DFT results

Task: estimate the r²SCAN+rVV10 result for polar Pca2₁ ZrO2 with cation-site fractions of 12.5% La and 6.25% Mo (cell relaxed to zero stress, single Zr26La4Mo2O64 SQS, all units switched together through Pbcm, oxygen penetrating the cation planes).
Answer: mean travel of the anions relative to the cations 0.821 Å and effective charge of an anion over its travel -2.02 e

Task: estimate the r²SCAN+rVV10 result for polar orthorhombic (Pca21) HfO2 with N on 3.12% of the anion sites and H on 3.12% of the anion sites (stress-free, Hf32O60N2H2 cell, uniform polarization reversal through the tetragonal structure).
Answer: mean travel of the anions relative to the cations 0.558 Å and effective charge of an anion over its travel -1.88 e

Task: estimate the r²SCAN+rVV10 result for ZrO2 in the polar orthorhombic phase (space group Pca2_1, No. 29) with uncompensated V_O on 3.12% of O sites (Zr32O62 supercell of a (111) film at -2% biaxial strain, uniform switching path through Pbcm with oxygen crossing the cation planes).
Answer: mean travel of the anions relative to the cations 0.646 Å and effective charge of an anion over its travel -2.02 e

Q: What does r²SCAN+rVV10 give for Hf0.5Zr0.5O2 (polar orthorhombic Pca2₁) doped with Sr on 6.25% of the cation sublattice and charge-balanced by vacancies on 3.12% of O sites (ε = -2% (biaxial), (111) film, Hf15Zr15Sr2O62 SQS supercell, uniform P reversal, spacer and polar layers trading places)?
A: The mean travel of the anions relative to the cations is 0.513 Å and the effective charge of an anion over its travel is -1.97 e.

Task: estimate the r²SCAN+rVV10 result for wurtzite GaN co-doped with Sr (12.5% of cation sites) and Zr (12.5% of cation sites) (cell relaxed to zero stress, single Ga36Sr6Zr6N48 SQS, all units switched together via the layered hexagonal phase).
Answer: mean travel of the anions relative to the cations 1.248 Å and effective charge of an anion over its travel -3.02 e

Q: What does r²SCAN+rVV10 give for polar orthorhombic (Pca21) Hf0.75Zr0.25O2 with Ca on 6.25% of the cation sites and compensating vacancies on 3.12% of the O sites (stress-free, one quasi-random Hf23Zr7Ca2O62 cell, uniform polarization reversal through the tetragonal structure) (remark: the tetragonal structure is distorted)?
A: The mean travel of the anions relative to the cations is 0.493 Å and the effective charge of an anion over its travel is -1.96 e.

Task: estimate the r²SCAN+rVV10 result for wurtzite GaN co-doped with Be (8.33% of cation sites) and Hf (8.33% of cation sites) (cell relaxed to zero stress, single Ga40Be4Hf4N48 SQS, all units switched together via the layered hexagonal phase).
Answer: mean travel of the anions relative to the cations 1.238 Å and effective charge of an anion over its travel -2.97 e

Task: estimate the r²SCAN+rVV10 result for polar Pca2₁ Hf0.5Zr0.5O2 with cation-site fractions of 6.25% Ba and 12.5% Nb (cell relaxed to zero stress, single Hf13Zr13Nb4Ba2O64 SQS, all units switched together through Pbcm, oxygen penetrating the cation planes).
Answer: mean travel of the anions relative to the cations 0.653 Å and effective charge of an anion over its travel -2.06 e

Q: What does r²SCAN+rVV10 give for polar Pca2₁ ZrO2 with cation-site fractions of 6.25% Mg and 6.25% Mo (cell relaxed to zero stress, single Zr28Mg2Mo2O64 SQS, all units switched together through Pbcm, oxygen penetrating the cation planes)?
A: The mean travel of the anions relative to the cations is 0.720 Å and the effective charge of an anion over its travel is -1.99 e.

Q: What does r²SCAN+rVV10 give for wurtzite AlN co-doped with Mg (16.7% of cation sites) and Hf (16.7% of cation sites) (0% biaxially strained (0001) film, disorder represented by a single Al32Mg8Hf8N48 SQS, concerted polarization flip through the flat-layered hexagonal structure)?
A: The mean travel of the anions relative to the cations is 1.106 Å and the effective charge of an anion over its travel is -3.00 e.

Task: estimate the r²SCAN+rVV10 result for polar orthorhombic (Pca21) Hf0.5Zr0.5O2 with Ti on 12.5% of the cation sites ((111) film at -2% biaxial strain, one quasi-random Hf14Zr14Ti4O64 cell, uniform polarization reversal with the polar and spacer layers swapping roles).
Answer: mean travel of the anions relative to the cations 0.603 Å and effective charge of an anion over its travel -1.98 e

Task: estimate the r²SCAN+rVV10 result for polar orthorhombic (Pca21) HfO2 with uncompensated vacancies on 3.12% of the O sites ((001) film at -2% biaxial strain, Hf32O62 cell, uniform polarization reversal with oxygen crossing the cation planes, through Pbcm).
Answer: mean travel of the anions relative to the cations 0.689 Å and effective charge of an anion over its travel -1.99 e

Q: What does r²SCAN+rVV10 give for Hf0.5Zr0.5O2 (polar orthorhombic Pca2₁) doped with Be on 3.12% of the cation sublattice and charge-balanced by vacancies on 1.56% of O sites ((001) layer under equibiaxial strain of 0%, one Zr16Hf15BeO63 special quasi-random cell, domain-wall-free switching through Pbcm with oxygen displaced across the cation layers)?
A: The mean travel of the anions relative to the cations is 0.779 Å and the effective charge of an anion over its travel is -1.95 e.

Task: estimate the r²SCAN+rVV10 result for HfO2 (polar orthorhombic Pca2₁) doped with Gd on 6.25% of the cation sublattice and charge-balanced by vacancies on 1.56% of O sites (Hf30Gd2O63 SQS (one configuration), (001) film strained biaxially by +1%, collective polarization reversal, o-t-o path) (remark: the tetragonal structure is no minimum here, so the path may pass by others).
Answer: mean travel of the anions relative to the cations 0.520 Å and effective charge of an anion over its travel -1.90 e

Q: What does r²SCAN+rVV10 give for Hf0.5Zr0.5O2 (polar orthorhombic Pca2₁) doped with Li on 6.25% of the cation sublattice and charge-balanced by vacancies on 4.69% of O sites (zero pressure, single Hf15Zr15Li2O61 SQS realization, uniform (no nucleation or domain walls) switching through the tetragonal phase) (remark: the polar phase is strongly distorted)?
A: The mean travel of the anions relative to the cations is 0.413 Å and the effective charge of an anion over its travel is -1.98 e.

Task: estimate the r²SCAN+rVV10 result for wurtzite GaN co-doped with Zn (8.33% of cation sites) and Ti (8.33% of cation sites) (-2% biaxially strained (0001) film, disorder represented by a single Ga40Zn4Ti4N48 SQS, concerted polarization flip through the flat-layered hexagonal structure).
Answer: mean travel of the anions relative to the cations 1.336 Å and effective charge of an anion over its travel -2.92 e

Q: What does r²SCAN+rVV10 give for Hf0.5Zr0.5O2 (polar orthorhombic Pca2₁) doped with Sr on 3.12% of the cation sublattice and charge-balanced by vacancies on 1.56% of O sites (Zr16Hf15SrO63 SQS (one configuration), (111) film strained biaxially by +1%, collective polarization reversal, o-t-o path)?
A: The mean travel of the anions relative to the cations is 0.510 Å and the effective charge of an anion over its travel is -1.96 e.

Q: What does r²SCAN+rVV10 give for Hf0.75Zr0.25O2 (polar orthorhombic Pca2₁) doped with La on 6.25% of the cation sublattice and charge-balanced by vacancies on 1.56% of O sites (cell relaxed to zero stress, single Hf23Zr7La2O63 SQS, all units switched together through Pbcm, oxygen penetrating the cation planes)?
A: The mean travel of the anions relative to the cations is 0.695 Å and the effective charge of an anion over its travel is -2.04 e.

Q: What does r²SCAN+rVV10 give for wurtzite AlN doped with Zr (6.25% of cation sites), charge-compensated by cation vacancies (2.08% of cation sites) (-3% biaxially strained (0001) film, disorder represented by a single Al44Zr3N48 SQS, concerted polarization flip through the flat-layered hexagonal structure)?
A: The mean travel of the anions relative to the cations is 1.247 Å and the effective charge of an anion over its travel is -2.92 e.

Task: estimate the r²SCAN+rVV10 result for orthorhombic Pca2_1 Hf0.5Zr0.5O2:La (6.25% of cation sites) with compensating vacancies on 1.56% and additional uncompensated vacancies on 1.56% of the O sites (zero stress, single Hf15Zr15La2O62 SQS cell, homogeneous polarization switching with polar and spacer layers interchanged).
Answer: mean travel of the anions relative to the cations 0.516 Å and effective charge of an anion over its travel -1.99 e

Q: What does r²SCAN+rVV10 give for ZrO2 in the polar orthorhombic phase (space group Pca2_1, No. 29) with uncompensated V_O on 1.56% of O sites (Zr32O63 supercell of a (001) film at -2% biaxial strain, uniform switching path through Pbcm with oxygen crossing the cation planes)?
A: The mean travel of the anions relative to the cations is 0.681 Å and the effective charge of an anion over its travel is -1.96 e.

Task: estimate the r²SCAN+rVV10 result for polar Pca2₁ HfO2 with cation-site fractions of 6.25% La and 6.25% Nb (ε = +2% (biaxial), (001) film, Hf28La2Nb2O64 SQS supercell, uniform P reversal, spacer and polar layers trading places).
Answer: mean travel of the anions relative to the cations 0.505 Å and effective charge of an anion over its travel -1.87 e

Task: estimate the r²SCAN+rVV10 result for Hf0.5Zr0.5O2 (polar orthorhombic Pca2₁) doped with Pr on 6.25% of the cation sublattice and charge-balanced by vacancies on 1.56% of O sites (zero pressure, single Hf15Zr15Pr2O63 SQS realization, uniform (no nucleation or domain walls) switching through the tetragonal phase) (remark: the tetragonal structure is distorted).
Answer: mean travel of the anions relative to the cations 0.529 Å and effective charge of an anion over its travel -1.96 e

Task: estimate the r²SCAN+rVV10 result for wurtzite AlN with Zn on 16.7% of the cation sites and Si on 16.7% of the cation sites ((0001) film at +3% biaxial strain, one quasi-random Al32Zn8Si8N48 cell, uniform polarization reversal through the layered hexagonal structure).
Answer: mean travel of the anions relative to the cations 1.110 Å and effective charge of an anion over its travel -3.05 e